Simulation summary

Within DFT-r2SCAN, SrZrP2 in R-3m, #166 (remark: without scattering by electrons; metallic, and in good metals electrons carry most of the heat; the lattice part leaves out scattering by electrons, so may be too high) is found to have a lattice thermal conductivity along a at 600 K by the Boltzmann equation in r2SCAN of 4.38 W/(m K), a lattice thermal conductivity along b at 600 K by the Boltzmann equation in r2SCAN of 4.38 W/(m K), a lattice thermal conductivity along c at 600 K by the Boltzmann equation in r2SCAN of 4.30 W/(m K), a mean lattice thermal conductivity with one isotope of each element at 600 K by the Boltzmann equation in r2SCAN of 4.40 W/(m K) and a lattice thermal conductivity in its best direction at 600 K by the Boltzmann equation in r2SCAN of 4.38 W/(m K).
Sc4Hf3O12 in P-1, #2 was studied in DFT-r2SCAN, where its lattice thermal conductivity along a at 600 K by the Boltzmann equation in r2SCAN equals 1.98 W/(m K), its lattice thermal conductivity along b at 600 K by the Boltzmann equation in r2SCAN equals 1.82 W/(m K), its lattice thermal conductivity along c at 600 K by the Boltzmann equation in r2SCAN equals 1.94 W/(m K), its free path beyond which half of the heat is carried at 600 K by the Boltzmann equation in r2SCAN equals 17.0 nm, its mean lattice thermal conductivity with one isotope of each element at 600 K by the Boltzmann equation in r2SCAN equals 1.94 W/(m K) and its share of the heat-carrying phonons' scattering that is by four-phonon collisions at 600 K by the Boltzmann equation in r2SCAN equals 22.0 %.
scheelite hafnium germanate was studied in DFT-r2SCAN, where its lattice thermal conductivity along a at 600 K by the Boltzmann equation in r2SCAN equals 6.83 W/(m K), its lattice thermal conductivity along b at 600 K by the Boltzmann equation in r2SCAN equals 6.83 W/(m K), its lattice thermal conductivity along c at 600 K by the Boltzmann equation in r2SCAN equals 5.06 W/(m K), its free path beyond which half of the heat is carried at 600 K by the Boltzmann equation in r2SCAN equals 24.5 nm, its mean lattice thermal conductivity with one isotope of each element at 600 K by the Boltzmann equation in r2SCAN equals 6.27 W/(m K) and its share of the heat-carrying phonons' scattering that is by four-phonon collisions at 600 K by the Boltzmann equation in r2SCAN equals 4.0 %.
magnesium hafnate in R3c, #161 was studied in DFT-r2SCAN, where its lattice thermal conductivity along a at 600 K by the Boltzmann equation in r2SCAN equals 5.16 W/(m K), its lattice thermal conductivity along b at 600 K by the Boltzmann equation in r2SCAN equals 5.16 W/(m K), its lattice thermal conductivity along c at 600 K by the Boltzmann equation in r2SCAN equals 5.98 W/(m K), its free path beyond which half of the heat is carried at 600 K by the Boltzmann equation in r2SCAN equals 29.5 nm, its mean lattice thermal conductivity with one isotope of each element at 600 K by the Boltzmann equation in r2SCAN equals 5.45 W/(m K) and its share of the heat-carrying phonons' scattering that is by four-phonon collisions at 600 K by the Boltzmann equation in r2SCAN equals 7.9 %.
CaFe2O4-type strontium yttrate was studied in DFT-r2SCAN, where its lattice thermal conductivity along a at 600 K by the Boltzmann equation in r2SCAN equals 1.78 W/(m K), its lattice thermal conductivity along b at 600 K by the Boltzmann equation in r2SCAN equals 3.55 W/(m K), its lattice thermal conductivity along c at 600 K by the Boltzmann equation in r2SCAN equals 1.68 W/(m K), its free path beyond which half of the heat is carried at 600 K by the Boltzmann equation in r2SCAN equals 9.1 nm, its mean lattice thermal conductivity with one isotope of each element at 600 K by the Boltzmann equation in r2SCAN equals 2.34 W/(m K) and its share of the heat-carrying phonons' scattering that is by four-phonon collisions at 600 K by the Boltzmann equation in r2SCAN equals 17.2 %.
Within DFT-r2SCAN, Zr3GeO8 in I-42m, #121 is found to have a lattice thermal conductivity along a at 600 K by the Boltzmann equation in r2SCAN of 2.79 W/(m K), a lattice thermal conductivity along b at 600 K by the Boltzmann equation in r2SCAN of 2.79 W/(m K), a lattice thermal conductivity along c at 600 K by the Boltzmann equation in r2SCAN of 2.34 W/(m K), a free path beyond which half of the heat is carried at 600 K by the Boltzmann equation in r2SCAN of 3.8 nm, a mean lattice thermal conductivity with one isotope of each element at 600 K by the Boltzmann equation in r2SCAN of 2.64 W/(m K) and a share of the heat-carrying phonons' scattering that is by four-phonon collisions at 600 K by the Boltzmann equation in r2SCAN of 15.4 %.
BaLa2O4 in Fd-3m, #227 was studied in DFT-r2SCAN, where its lattice thermal conductivity along a at 600 K by the Boltzmann equation in r2SCAN equals 3.50 W/(m K), its lattice thermal conductivity along b at 600 K by the Boltzmann equation in r2SCAN equals 3.50 W/(m K), its lattice thermal conductivity along c at 600 K by the Boltzmann equation in r2SCAN equals 3.50 W/(m K), its free path beyond which half of the heat is carried at 600 K by the Boltzmann equation in r2SCAN equals 45.2 nm, its mean lattice thermal conductivity with one isotope of each element at 600 K by the Boltzmann equation in r2SCAN equals 3.51 W/(m K) and its share of the heat-carrying phonons' scattering that is by four-phonon collisions at 600 K by the Boltzmann equation in r2SCAN equals 8.1 %.
Y3ScO6 in R-3, #148 was studied in DFT-r2SCAN, where its lattice thermal conductivity along a at 600 K by the Boltzmann equation in r2SCAN equals 6.17 W/(m K), its lattice thermal conductivity along b at 600 K by the Boltzmann equation in r2SCAN equals 6.17 W/(m K), its lattice thermal conductivity along c at 600 K by the Boltzmann equation in r2SCAN equals 5.55 W/(m K), its free path beyond which half of the heat is carried at 600 K by the Boltzmann equation in r2SCAN equals 40.8 nm, its mean lattice thermal conductivity with one isotope of each element at 600 K by the Boltzmann equation in r2SCAN equals 5.96 W/(m K) and its share of the heat-carrying phonons' scattering that is by four-phonon collisions at 600 K by the Boltzmann equation in r2SCAN equals 4.4 %.